Simulation summary

Formula, Space group, Functional, Result
KScGeSe3, P21/m, r2SCAN+rVV10, electron occupation of the 4p subshell per selenium atom 4.7; band center ε_4p − E_VBM of occupied Se states -2.63 eV
MnRhAs2, Pmc21, r2SCAN, electron occupation of the 3d subshell per manganese atom 5.6; centroid of the occupied Mn 3d PDOS (EF = 0) -3.15 eV; electron occupation of the 4d subshell per rhodium atom 8.3; centroid of the occupied Rh 4d PDOS (EF = 0) -3.12 eV; electron occupation of the 4s subshell per arsenic atom 1.7; centroid of the occupied As 4s PDOS (EF = 0) -11.92 eV
Zr2NiIn5, P4_2/mnm, r2SCAN, electron occupation of the 4d subshell per zirconium atom 3.1; centroid of the occupied Zr 4d PDOS (EF = 0) -1.88 eV; electron occupation of the 3d subshell per nickel atom 8.9; centroid of the occupied Ni 3d PDOS (EF = 0) -2.09 eV; electron occupation of the 5s subshell per indium atom 1.1; centroid of the occupied In 5s PDOS (EF = 0) -6.03 eV
NaMgScF6, P-31c, r2SCAN, electron occupation of the 3d subshell per scandium atom 1.0; band center ε_3d − E_VBM of occupied Sc states -1.84 eV; electron occupation of the 2p subshell per fluorine atom 5.7; band center ε_2p − E_VBM of occupied F states -1.11 eV
Ba2PtF6, Cmce, r2SCAN, electron occupation of the 5p subshell per barium atom 5.9; band center ε_5p − E_VBM of occupied Ba states -11.04 eV; electron occupation of the 5d subshell per platinum atom 8.3; band center ε_5d − E_VBM of occupied Pt states -1.05 eV; electron occupation of the 2p subshell per fluorine atom 5.7; band center ε_2p − E_VBM of occupied F states -4.10 eV
BaPt2In2, P4/nmm, r2SCAN, electron occupation of the 5p subshell per indium atom 2.1; centroid of the occupied In 5p PDOS (EF = 0) -3.00 eV
ZrMnRh4Zn2, P4/mmm, r2SCAN, electron occupation of the 4d subshell per zirconium atom 3.0; centroid of the occupied Zr 4d PDOS (EF = 0) -2.99 eV; electron occupation of the 3d subshell per manganese atom 5.5; centroid of the occupied Mn 3d PDOS (EF = 0) -2.79 eV; electron occupation of the 4d subshell per rhodium atom 8.5; centroid of the occupied Rh 4d PDOS (EF = 0) -2.45 eV
K2Cd3Te4, Pnma, r2SCAN+rVV10, electron occupation of the 3p subshell per potassium atom 6.0; band center ε_3p − E_VBM of occupied K states -13.82 eV; electron occupation of the 4d subshell per cadmium atom 10; band center ε_4d − E_VBM of occupied Cd states -8.14 eV; electron occupation of the 5s subshell per tellurium atom 1.9; band center ε_5s − E_VBM of occupied Te states -10.28 eV
KTlW2O8, C2/c, r2SCAN, electron occupation of the 5d subshell per tungsten atom 3.1; band center ε_5d − E_VBM of occupied W states -3.89 eV; electron occupation of the 2p subshell per oxygen atom 4.9; band center ε_2p − E_VBM of occupied O states -2.22 eV
beta-AgCuPO4, -, r2SCAN+U, electron occupation of the 4d subshell per silver atom 9.9; band center ε_4d − E_VBM of occupied Ag states -1.36 eV; electron occupation of the 3d subshell per copper atom 9.2; band center ε_3d − E_VBM of occupied Cu states -3.96 eV; electron occupation of the 3p subshell per phosphorus atom 1.1; band center ε_3p − E_VBM of occupied P states -6.05 eV
lithium trifluoroberyllate, C2/c, r2SCAN, electron occupation of the 2p subshell per fluorine atom 5.7; band center ε_2p − E_VBM of occupied F states -1.79 eV
Ni2PtSn6, P-31m, r2SCAN, electron occupation of the 3d subshell per nickel atom 8.9; centroid of the occupied Ni 3d PDOS (EF = 0) -2.01 eV; electron occupation of the 5d subshell per platinum atom 9.1; centroid of the occupied Pt 5d PDOS (EF = 0) -3.51 eV; electron occupation of the 5s subshell per tin atom 1.6; centroid of the occupied Sn 5s PDOS (EF = 0) -6.94 eV
RbCu4P2, R-3m, r2SCAN, electron occupation of the 4p subshell per rubidium atom 6.0; centroid of the occupied Rb 4p PDOS (EF = 0) -12.20 eV; electron occupation of the 3d subshell per copper atom 9.7; centroid of the occupied Cu 3d PDOS (EF = 0) -3.08 eV; electron occupation of the 3p subshell per phosphorus atom 4.3; centroid of the occupied P 3p PDOS (EF = 0) -3.56 eV
Gd2Ir3Ge5, Ibam, r2SCAN, electron occupation of the 4s subshell per germanium atom 1.4; centroid of the occupied Ge 4s PDOS (EF = 0) -9.36 eV; electron occupation of the 4p subshell per germanium atom 2.7; centroid of the occupied Ge 4p PDOS (EF = 0) -4.00 eV
C26H32N2NiO2S4, P-1, r2SCAN+rVV10, electron occupation of the 2p subshell per carbon atom 2.8; band center ε_2p − E_VBM of occupied C states -5.59 eV; electron occupation of the 2p subshell per oxygen atom 4.0; band center ε_2p − E_VBM of occupied O states -6.29 eV; electron occupation of the 3p subshell per sulfur atom 4.2; band center ε_3p − E_VBM of occupied S states -3.36 eV
half-Heusler LiInGe, F-43m, r2SCAN, electron occupation of the 5s subshell per indium atom 1.1; centroid of the occupied In 5s PDOS (EF = 0) -6.55 eV; electron occupation of the 5p subshell per indium atom 2.0; centroid of the occupied In 5p PDOS (EF = 0) -4.08 eV; electron occupation of the 4s subshell per germanium atom 1.3; centroid of the occupied Ge 4s PDOS (EF = 0) -9.12 eV
Ba3Au4As4, C2/m, r2SCAN+rVV10, electron occupation of the 4p subshell per arsenic atom 4.2; centroid of the occupied As 4p PDOS (EF = 0) -3.36 eV
SrIn6Ga2, P4/mmm, r2SCAN, electron occupation of the 5s subshell per indium atom 1.2; centroid of the occupied In 5s PDOS (EF = 0) -4.73 eV; electron occupation of the 5p subshell per indium atom 1.8; centroid of the occupied In 5p PDOS (EF = 0) -3.54 eV; electron occupation of the 4s subshell per gallium atom 1.2; centroid of the occupied Ga 4s PDOS (EF = 0) -6.43 eV
Zr2Co2Ga, Immm, r2SCAN, electron occupation of the 4d subshell per zirconium atom 3.1; centroid of the occupied Zr 4d PDOS (EF = 0) -2.22 eV; electron occupation of the 3d subshell per cobalt atom 7.8; centroid of the occupied Co 3d PDOS (EF = 0) -2.24 eV; electron occupation of the 4s subshell per gallium atom 1.2; centroid of the occupied Ga 4s PDOS (EF = 0) -7.23 eV
Cr8Ir, I4/mmm, r2SCAN, electron occupation of the 3d subshell per chromium atom 5.0; centroid of the occupied Cr 3d PDOS (EF = 0) -2.58 eV; electron occupation of the 5d subshell per iridium atom 8.0; centroid of the occupied Ir 5d PDOS (EF = 0) -3.66 eV
Sr2Mg12Pd7, P-6, r2SCAN, electron occupation of the 4d subshell per palladium atom 9.7; centroid of the occupied Pd 4d PDOS (EF = 0) -3.17 eV
In3Zr3TiS8, R-3m, r2SCAN, electron occupation of the 5s subshell per indium atom 1.7; centroid of the occupied In 5s PDOS (EF = 0) -4.38 eV; electron occupation of the 5p subshell per indium atom 1.0; electron occupation of the 4d subshell per zirconium atom 2.8; electron occupation of the 3d subshell per titanium atom 2.7; centroid of the occupied Ti 3d PDOS (EF = 0) -2.86 eV
CuAl(SO4)2, C2/m, r2SCAN, electron occupation of the 2p subshell per oxygen atom 4.7; band center ε_2p − E_VBM of occupied O states -5.67 eV
Zr3Co8Ga, R3m, r2SCAN, electron occupation of the 4p subshell per gallium atom 2.6; centroid of the occupied Ga 4p PDOS (EF = 0) -3.60 eV